Task: estimate the r²SCAN result for an O atom (bonded to 2 In and 1 Ga; 3.15 Å from the defect) at interstitial H (charge -1; as H on metal; nearest metals In at 1.8 Å, In at 2.0 Å, In at 2.1 Å, Ga at 3.2 Å and In at 3.5 Å) in a-InGaO (In:Ga = 2:1) (remark: such values missed their lab check; a learned potential made the glass; usually not the lowest form at this charge).
Answer: quadrupole coupling C_Q of ¹⁷O 4.49 MHz and field-gradient asymmetry η 0.50

Q: What does r2SCAN+rVV10 give for the reaction O-Al(NMe2)2* + NH3 → O-Al(NH2)(NMe2)* + HNMe2 (co-reactant's ligand exchange; following O-H* + Al(NMe2)3 → O-Al(NMe2)2* + HNMe2; the grafted Al is bonded to one O and one OH of the surface) on α-cristobalite SiO2(101) surface with 4.9 single silanol groups/nm² (1.63 nm² supercell)?
A: The length of the new Al-N bond in the product is 1.81 Å and the length of the new H-O bond in the product is 0.97 Å.

Task: estimate the PBE0-D3(BJ)/SMD//B3LYP-D4 with no outer waters result for the reaction [VO(H2O)5]²⁺ + SO4²⁻ ⇌ [VO(SO4)(H2O)4] + H2O in aqueous solution (ligand, in any protonation state: sulfate) (remark: the same calculation in ωB97M-V/SMD missed its lab check; the method's mean absolute error on like measurements is 10.0 log units).
Answer: log10 of the binding constant at 25 °C 16.2

Task: estimate the r2SCAN ΔSCF on r2SCAN+rVV10 geometries result for a C atom (in C2H6Ga; bonded to 3 H and Ga) of reacted GaMe3 (split into C2H6Ga (on Al and F) and CH3 (on Al)) on AlN(0001) with 75% F coverage relative to the top-layer Al sites (adsorbed at a surface density of 1.00 × 10¹⁴ per cm²) (remark: its lab check passed, but had no case like this; the slab has an unscreened polarization field; the slab's own field lowers the top's lines by roughly 0.55 eV against the substrate's; other products may be lower).
Answer: core-level C 1s binding energy (from the vacuum level of the adsorbate-free surface, calibrated to one measured line) 289.92 eV

Q: What does r2SCAN molecular dynamics give for the recoil ejection of F from the surface of reconstructed, initially unterminated m-HfO2(001) with 2 F substituting for each O (0.9 per nm²) (individual trajectory of fluorine recoiling perpendicularly outward from the very top of the slab, initial kinetic energy 8.717 eV, 2 F–Hf bonds to the surface, 0 K, 1.06 nm² cell) (remark: the fragment may still share charge with the slab where its flight was stopped)?
A: The rise of the F (at 55.91 fs) is 3.52 Å.

Task: estimate the r2SCAN on r2SCAN+rVV10 geometries result for an N atom (bonded to C and Mo, and to Cu of the surface) of intact adsorbed Mo(NtBu)2(NMe2)2 on bare Cu(111) (coverage 0.67 per nm²).
Answer: Bader charge of N (ground state) -1.10 e, Bader charge of N (with the core hole, counting its charge) -1.10 e and adsorbate's gain of Bader electrons with the core hole (which overstates the charge transfer) 0.79

Task: estimate the PBE0-D3(BJ) on r2SCAN+rVV10 geometries result for the reaction Si-Si + CH3OH → Si-OCH3 + H-Si of one molecule with one Si-Si bond in hydrogenated amorphous silicon carbide (a-SiC:H, 42 at.% H, Si40C44H60 cell) (scissile homonuclear Si–Si bond of 2.39 Å, picked for low TS energy, attacked Si bound to 2 C and 2 Si, leaving Si bound to 1 H, 2 C and 1 Si at angles of 98°, 116° and 116° to the bond) (remark: the same calculation in r2SCAN+rVV10 missed its lab check on reaction energies; the glass is a bond-switching model).
Answer: reaction energy (from the free gas and the empty glass, negative if favourable) -0.26 eV

Q: What does TASK on r2SCAN geometries give for InAs (space group F-43m) doped with Hg to 1.1×10²¹ cm⁻³ (6.25% substitution of In) (ordered doping with neutral centers, lattice parameters constrained to undoped r2SCAN+rVV10 values, excluding spin-orbit coupling) (remark: not checked against measurements)?
A: The Fermi level below the valence band edge (undoped host with as many holes in rigid bands) is 0.292 eV and the density of states at the Fermi level (undoped host with as many holes in rigid bands) is 6.1e+21 per eV per cm³.